| crystal | symmetry | functional | result |
|---|---|---|---|
| BaMg2Hf2O7 | I4/mmm | r2SCAN + SOC | r2SCAN E_g w/ SOC 4.16 eV |
| Ti2In | Cmcm | r²SCAN | total magnetic moment per atom 0.00 μB/atom |
| Sr2SnGe2 | Cmmm | r²SCAN | R(450 nm) 43 %; R(550 nm) 39 %; R(633 nm) 40 %; R(650 nm) 40 % |
| Ni3IrZn4 | Pmmm | r²SCAN | real permittivity ε′ at 633 nm -6.6; imaginary part of the dielectric function at 633 nm 19 |
| Pt3CuZn4 | I4/mmm | r²SCAN | bare plasma frequency ω_pl 7.03 eV; RMS Fermi velocity 10.9 ×10⁵ m/s; ρ_0λ product 11.1 ×10⁻¹⁶ Ω m²; minimum plasma energy ħω_p 6.52 eV; ω_p,max 7.96 eV; ρλ product along the best axis 8.84 ×10⁻¹⁶ Ω m² |
| VPd2Cu2 | C2/m | r²SCAN | vanadium 3d occupation number per atom 3.8; occupied V 3d band center relative to the Fermi level -2.01 eV; palladium 4d occupation number per atom 9.3; occupied Pd 4d band center relative to the Fermi level -3.45 eV; copper 3d occupation number per atom 9.7; occupied Cu 3d band center relative to the Fermi level -2.88 eV |
| Sc4Bi3Te | Cmmm | r2SCAN+rVV10 | average volume per atom 26.4 Å³/atom |
| Fe2RuZnN | P4/mmm | r²SCAN | bare plasma frequency ω_pl 3.13 eV; RMS Fermi velocity 2.88 ×10⁵ m/s; ρ_0λ product 15.7 ×10⁻¹⁶ Ω m²; minimum plasma energy ħω_p 2.06 eV; ω_p,max 3.55 eV; ρλ product along the best axis 12.8 ×10⁻¹⁶ Ω m² |